Task: estimate the DFT-r2SCAN result for MnVNP (space group Cc, #9) (remark: doubtful: it includes the strain energy of another functional's geometry).
Answer: formation enthalpy -0.5 eV per atom